Simulation summary

Cl loss from SiHCl₃* to give SiHCl₂* and Cl* on the Si-terminated (110) facet of Mo₃Si already carrying 8.9 Si adatoms per nm², 1.35 nm² cell; r²SCAN+rVV10//rev-vdW-DF2 (remark: the same calculation in rev-vdW-DF2 missed its lab check on clean surfaces' barriers; it binds differently on the clean surface; the clean surface's value is doubtful); transition-state energy relative to that on the clean surface, both referenced to the gas phase: 0.81 eV
amorphous SiO₂ with an amorphous Hf₀.₅Zr₀.₅O₂ overlayer, O atom (bonded to 1 H at 0.96 Å, 1 Si at 1.68 Å and 1 Hf at 2.24 Å; bonded to the added H; 1.6 Å into the amorphous SiO2 from the interface) at interstitial H (charge +1; 2.0 Å into the amorphous SiO2 from the interface) in a stack; PBEsol ΔSCF on HSE06 geometries (remark: atoms' shifts narrowly missed their lab check; one small model of the interface); final-state contribution to the O 1s core-level shift relative to the same atom without the defect: 0.84 eV
H-passivated Si₀.₅Ge₀.₅(100)-2×1 surface with one H atom per dimer atom, band of the Si-H stretch of SiH bonded to three Ge (one mode per cell) at the reacting site before the step Si-H* + Hf(NEtMe)4 → Si-Hf(NEtMe)3* + HNEtMe, 1.2 nm² cell; PBEsol (remark: one random arrangement of the alloy); ν̃_harm: 2095 cm^-1
the transition state of the gas-phase protolysis SiCl4 + PH3 → PH2SiCl3 + HCl, singlet path; ωB97X-D3(BJ); forming H–Cl bond length: 1.83 Å; Mayer bond order between the bond-forming H and Cl atoms: 0.25
a-InZnO (In:Zn = 5:1), O atom (bonded to 3 In and 1 Zn; 3.11 Å from the defect) at an O vacancy holding one H (charge +1; as H on metal; the missing O was bonded to 3 In; nearest metals In at 2.0 Å, In at 2.3 Å, In at 2.3 Å, Zn at 3.0 Å and In at 3.4 Å); HSE06 on r²SCAN geometries (remark: such values missed their lab check; a learned potential made the glass; the sign means little, as η is near 1); oxygen-17 quadrupolar coupling C_Q: 2.86 MHz
a regular C-C bond with added N near the interface of SiO2 on the polar faces of 4H-SiC (model 4), 1.1 Å into the 4H-SiC from interface 1, the Si face, (0001), of 4H-SiC against SiO2; HISS (remark: one site in one model; shallow levels aren't counted; the passivant doesn't stay bonded at the defect; the defect moves or rebonds away from this site; includes a wider rearrangement of the stack); stable charge state at the VBM of 4H-SiC: 1 e; defect charge state with the Fermi level at the conduction band edge of 4H-SiC: -1 e
Si, defect pair of a substitutional Te dopant and a substitutional S dopant, charge +2, C3v symmetry; HSE06 at r²SCAN's lattice; ⟨d(S–Si)⟩ (defect S, 3 neighbors, 64-site cell, 1 k-point): 2.281 Å
gas-phase ligand exchange between InH₂F and SiH₄ to form InH₃ and SiH₃F; transition-state theory with Eckart tunneling on r²SCAN-D4//ωB97X-D3(BJ) (remark: not checked against measurements; overstated, as the saddle lies below the reactants); base-10 logarithm of the limiting high-pressure rate constant k_∞ in cm³ molecule⁻¹ s⁻¹ at 100 °C: -12.9; base-10 logarithm of the limiting high-pressure rate constant k_∞ in cm³ molecule⁻¹ s⁻¹ at 200 °C: -12.8; base-10 logarithm of the limiting high-pressure rate constant k_∞ in cm³ molecule⁻¹ s⁻¹ at 300 °C: -12.7; base-10 logarithm of the limiting high-pressure rate constant k_∞ in cm³ molecule⁻¹ s⁻¹ at 400 °C: -12.6
single Al adatom on 1.5% biaxially tensile-strained Ag(111); transition-state theory on r²SCAN+rVV10 (remark: not checked against measurements; the prefactor is assumed, and may be tenfold off); rate per path of the adatom exchange mechanism with a surface-layer atom at 25 °C: 110 s⁻¹; rate per path of the adatom exchange mechanism with a surface-layer atom at 100 °C: 13000 s⁻¹; rate per path of the adatom exchange mechanism with a surface-layer atom at 250 °C: 3.2e+06 s⁻¹; rate per path of the adatom exchange mechanism with a surface-layer atom at 400 °C: 6.6e+07 s⁻¹
clean Ir(111) surface, band of the skeletal bend at C bonded to three C and Pt (mixed with the skeletal bend at Ir bonded to C and 9 Ir; skeletal bend at CH bonded to two C, Ir and Pt; the highest in wavenumber of 3 such; one mode per cell) at the reacting site after the step Pt(MeCp)Me3 → C9H15Pt* + H* (Pt(MeCp)Me3 dissociates at a C-H bond of the ring's methyl), 1.0 nm² cell; r²SCAN+rVV10 (remark: not checked against measurements; the product may have lower forms); infrared intensity per cell for polarization perpendicular to the surface: 0.2 km/mol
Be-Ge co-doped wurtzite AlN with 25% Be and 25% Ge on the cation sites, stress-free, one quasi-random Al24Be12Ge12N48 cell, lowest unconstrained path found for polarization reversal in 48 formula units; r²SCAN+rVV10; cell volume per cation at the saddle point: 20.13 Å3; axial ratio c/a at the transition state: 1.635; calculated E_gap (at the transition state): 2.69 eV
clean hexagonal La₂O₃(0001), Cl atom (in Cl4Si2; bonded to Si, and to La of the surface; one of 2 alike) of reacted Si2Cl6 (split into Cl4Si2 (on La and O) and 2 × Cl (on La)), coverage 0.83 per nm²; PBEsol ΔSCF on r²SCAN+rVV10 geometries (remark: its lab check passed, but had no case like this; other products may be lower; a little less sure, as it converged slowly); Cl 2p3/2 binding energy (referenced to the vacuum level of the adsorbate-free surface, calibrated to one measured line): 204.19 eV
a-In–Ga–Zn–O with cation ratio In:Ga:Zn = 2:1:1, O atom (of those within 4 Å) whose 1s level changes most at an O vacancy (charge 0); LAK with a full core hole on r²SCAN geometries (remark: such values missed their lab check; a learned potential made the glass; some sites may ionize in a larger cell; some sites include a lasting rearrangement of the glass); centroid of the O K-edge X-ray absorption spectrum between 528 and 548 eV, broadened by 1 eV, aligned to the experimental peak of ZnO and averaged over the 3 sites where O is coordinated by 3 In: 538.16 eV; mean O K-edge absorption centroid energy of the 3 O atoms bonded to 3 In and 1 Zn (window 528–548 eV, broadening 1 eV, energy scale calibrated to the measured peak of ZnO): 538.32 eV; centroid of the O K-edge X-ray absorption spectrum between 528 and 548 eV, broadened by 1 eV, aligned to the experimental peak of ZnO and averaged over the 3 sites where O is coordinated by 4 In: 538.34 eV; spectral center of mass of the oxygen K-edge XAS within 528–548 eV, after 1 eV broadening and alignment to the measured ZnO peak, mean over the 3 oxygen sites whose bonded neighbors are 1 indium, 1 gallium and 2 zinc: 538.66 eV; O K-edge XAS onset shift vs. the same atom without the defect (mean of 33 sites): -0.35 eV; chemical shift of the O K absorption edge onset relative to the same atom with no defect (bottom of the range over 33 sites): -1.19 eV
the first intermediate in the aqueous cleavage of the Si-N bond of Si(OSiH3)(NH2)2-NHSiH3 (a cluster model of silicon oxynitride) by HF2⁻ with NH4⁺, 3 further explicit waters, etchant at 1 mol/L, its parts already together, associative path; at this point: adduct; B3LYP-D4/C-PCM; length of the Si–N bond to the leaving group: 1.734 Å; length of the new Si-F bond: 1.736 Å; angle between the newly bound group and the leaving group at the reaction center: 90 degrees
a-CaMgSi₂O₆, one triplet O2 molecule, at one cell's bottleneck, in a ring of 2 Ca, 4 Si and 6 O atoms, centred 1.47 Å from the nearest atom of the undisturbed glass, closest contact O to O 2.34 Å; r²SCAN on r²SCAN+rVV10 geometries (remark: not checked against measurements; a learned potential made the glass; bonds of the glass change; the search can miss sites where the gas takes an electron or reacts); permeation energy barrier ΔE_perm (top of the easiest pathway through the glass, with the free gas as zero): 1.80 eV; diffusion barrier (highest point on the lowest-barrier path through the glass, relative to the lowest-energy site): 1.28 eV
trigonal Ni₂Al₃ (No. 164), vacancy-assisted Pt migration, on Ni's site, paired with a vacancy of Ni; PBEsol on r²SCAN geometries (remark: not checked against measurements; activation energies built on it missed their lab check); migration barrier within the (001) plane: 2.64 eV; upper bound on the barrier to 3D long-range migration, E_m: 2.94 eV; energy of the highest solute–vacancy exchange transition state above the lowest-energy solute–vacancy pair: 2.64 eV